Calculated properties

With RPBE, we obtain for substitutional Zr on the Al site at the Σ3 (112)[1-10] symmetric tilt grain boundary of CsCl-type RhAl (one solute atom per 0.87 nm²) (remark: not checked against measurements) a ΔE_seg for the lowest-energy segregation site, bulk RhAl substitutional reference (negative = attractive) of -0.56 eV.